First-principles data

According to BEEF-vdW, an oxygen dopant on a nitrogen site (1-fold site) in lithium azide [R-3m] (1 in 24) (remark: doubtful: the cell's symmetry or starting geometry may have kept it from a lower structure) has a largest atomic spin magnetic moment of 0.340 μB.